First-principles data

WGeSi2O8 (Pmmm, No. 47) by PET-OMat-S (machine-learned potential) -> cell volume per atom 9.7 Å³ per atom
Fe2Tl (Cmmm, No. 65) by DFT-PBEsol (remark: not the ground state) -> density 11.82 g cm⁻³, average distance from each atom to its closest neighbor 2.569 Å, a 4.246 Å, b-axis length 7.411 Å, cell parameter along the c axis 2.821 Å, average distance from the Tl site to its 14 nearest neighbors 2.834 Å
NbMoS3 (P21/m) by GFN1-xTB (tight binding) -> electronic density of states near the Fermi level (within about 0.2 eV) 0.411 states/eV per atom
Ti3Mo3SiGe2 (P-62m, No. 189) by DFT-r2SCAN -> E_form -0.55 eV atom⁻¹
CaZn3O4 (P3m1, No. 156) by DFT-PBEsol -> incompressibility 120 GPa
WO2Cl2 (Pmc21, No. 26), -3% [100] uniaxial strain by rev-vdW-DF2 -> strain energy 2.704 meV/atom, applied uniaxial stress (σ > 0 for tension) -1.108 GPa
RhAl (R-3m, No. 166), constrained to the CoAl lattice by DFT-PBEsol -> electronic density of states near the Fermi level (within about 0.2 eV) 0.541 states/eV per atom, Fermi velocity averaged over the Fermi surface 6.552 10⁵ m/s, VRH shear modulus G 128.1 GPa, Young's modulus E in the Hill approximation 342.8 GPa, elastic stiffness c11 557.7 GPa, elastic stiffness c12 205.2 GPa
TiSnS2Se2, 2D sheet by BLYP -> WF 5.66 eV